In$_{4}$P$_{6}$S$_{18}$ in P2$_{1}$/c / r2SCAN+rVV10 / formation energy -0.5 eV per atom
Ag$_{5}$Al$_{5}$Y$_{2}$ in Pmmm, neutral Al monovacancy (VAl), Al-rich / r2SCAN / formation energy 1.4 eV
Fe$_{2}$Mn$_{3}$Si$_{3}$ in P6$_{3}$/mcm / r2SCAN / largest atomic moment 3.21 μB / magnetisation 1.54 T / size of the spin polarisation at Fermi level 21 % / lead of parallel spins over the best other order 18 meV per magnetic atom
zinc aluminate spinel / r2SCAN / binding energy of a hydrogen-like donor 88.9 meV / orbital radius of a hydrogen-like donor 9.4 Å / static permittivity that screens a point charge 8.6